Calculated properties

We ran r2SCAN+rVV10 shifted to the HSE06 gap on triclinic C9H9N3O5 (P-1, No. 2) and found that its photon energy at which the direct absorption coefficient reaches 10 μm⁻¹ is 4.39 eV.
When tetragonal K4RhSbCl12 (P4/mmm, No. 123) is calculated with r2SCAN+rVV10 shifted to the HSE06 gap, the photon energy at which the direct absorption coefficient reaches 10 μm⁻¹ is 3.40 eV.
When orthorhombic Rb3(O2)F2 (Immm, No. 71) is calculated with r2SCAN shifted to the HSE06 gap, the photon energy at which the direct absorption coefficient reaches 10 μm⁻¹ is 7.44 eV.
When monoclinic RbBa2VF8 (P2/m, No. 10) is calculated with r2SCAN+U shifted to the HSE06 gap, the photon energy at which the direct absorption coefficient reaches 10 μm⁻¹ is 8.73 eV.
We ran r2SCAN+rVV10 shifted to the HSE06 gap on trigonal Zr3TeI7 (P3m1, No. 156) and found that its photon energy at which the direct absorption coefficient reaches 10 μm⁻¹ is 2.05 eV.
When tetragonal PbBiO2At (I4mm, No. 107) is calculated with r2SCAN shifted to the HSE06 gap, the photon energy at which the direct absorption coefficient reaches 10 μm⁻¹ is 2.93 eV.
We ran r2SCAN+rVV10 shifted to the HSE06 gap on monoclinic C6H12O4 (P2/c, No. 13) and found that its photon energy at which the direct absorption coefficient reaches 10 μm⁻¹ is 9.31 eV.
When RbKGeBr4 (I4mm) is calculated with r2SCAN+rVV10 shifted to the HSE06 gap, the photon energy at which the direct absorption coefficient reaches 10 μm⁻¹ is 1.87 eV.